With rev-vdW-DF2, we obtain for Ru(C6H6)(tmm) adsorbed on Ru(0001) precovered with 7.5 NH per nm² (1.59 nm² cell, tmm: trimethylenemethane) (remark: the layer has a lower arrangement that the search missed) a shortest C–Ru bond length between adsorbate and surface of 2.29 angstrom, a longest ruthenium-carbon bond length in the adsorbate of 2.30 angstrom and a max. C-C bond length (adsorbate) of 1.46 angstrom.